{"compound": "ScCrRh4Al2", "space_group": "P4/mmm", "method": "r2SCAN", "remark": "metallic, and in good metals electrons carry most of the heat", "κe at 300 K (Wiedemann–Franz, PBEsol) [W/m·K]": 8.6, "Pugh's ratio B/G": 2.09, "vl [km/s]": 6.15, "S-wave velocity VS [km/s]": 3.32, "vm [km/s]": 3.71, "Debye temperature (ΘD) [K]": 457, "minimum lattice contribution to the thermal conductivity [W/m·K]": 1.2}
{"compound": "TiP-type HfAs", "method": "r2SCAN", "remark": "metallic, and in good metals electrons carry most of the heat", "Wiedemann–Franz estimate of κe at T = 300 K [W/m·K]": 20, "Pugh's ratio B/G": 1.87, "vl [km/s]": 4.67, "S-wave velocity VS [km/s]": 2.61, "vm [km/s]": 2.90, "Debye temperature (ΘD) [K]": 320, "minimum lattice contribution to the thermal conductivity [W/m·K]": 0.75}
{"compound": "Ni3Pd3Ge2Si", "space_group": "P-62m", "method": "r2SCAN", "remark": "metallic, and in good metals electrons carry most of the heat", "Wiedemann–Franz estimate of κe at T = 300 K [W/m·K]": 43, "Pugh's ratio B/G": 3.01, "vl [km/s]": 5.33, "S-wave velocity VS [km/s]": 2.56, "vm [km/s]": 2.88, "Debye temperature (ΘD) [K]": 364, "minimum lattice contribution to the thermal conductivity [W/m·K]": 1.0}
{"compound": "Ca3LaMg8", "space_group": "R3m", "method": "r2SCAN", "remark": "metallic, and in good metals electrons carry most of the heat", "Wiedemann–Franz estimate of κe at T = 300 K [W/m·K]": 23, "Pugh's ratio B/G": 1.47, "vl [km/s]": 5.33, "S-wave velocity VS [km/s]": 3.18, "vm [km/s]": 3.52, "Debye temperature (ΘD) [K]": 344, "minimum lattice contribution to the thermal conductivity [W/m·K]": 0.70}
{"compound": "Ca2PdCuAl4", "space_group": "Amm2", "method": "r2SCAN", "remark": "metallic, and in good metals electrons carry most of the heat", "Wiedemann–Franz estimate of κe at T = 300 K [W/m·K]": 41, "Pugh's ratio B/G": 1.39, "vl [km/s]": 5.58, "S-wave velocity VS [km/s]": 3.38, "vm [km/s]": 3.74, "Debye temperature (ΘD) [K]": 413, "minimum lattice contribution to the thermal conductivity [W/m·K]": 0.95}
{"compound": "YTiAl4", "space_group": "F-43m", "method": "r2SCAN", "remark": "metallic, and in good metals electrons carry most of the heat", "Wiedemann–Franz estimate of κe at T = 300 K [W/m·K]": 42, "Pugh's ratio B/G": 1.39, "vl [km/s]": 7.12, "S-wave velocity VS [km/s]": 4.32, "vm [km/s]": 4.77, "Debye temperature (ΘD) [K]": 540, "minimum lattice contribution to the thermal conductivity [W/m·K]": 1.3}
{"compound": "HfTi2IrAu2Al3", "space_group": "Amm2", "method": "r2SCAN", "remark": "metallic, and in good metals electrons carry most of the heat", "Wiedemann–Franz estimate of κe at T = 300 K [W/m·K]": 11, "Pugh's ratio B/G": 2.31, "vl [km/s]": 4.88, "S-wave velocity VS [km/s]": 2.55, "vm [km/s]": 2.86, "Debye temperature (ΘD) [K]": 332, "minimum lattice contribution to the thermal conductivity [W/m·K]": 0.84}
{"compound": "PrNiGa2", "space_group": "Cmmm", "method": "r2SCAN", "remark": "metallic, and in good metals electrons carry most of the heat", "Wiedemann–Franz estimate of κe at T = 300 K [W/m·K]": 19, "Pugh's ratio B/G": 1.79, "vl [km/s]": 4.77, "S-wave velocity VS [km/s]": 2.70, "vm [km/s]": 3.00, "Debye temperature (ΘD) [K]": 334, "minimum lattice contribution to the thermal conductivity [W/m·K]": 0.79}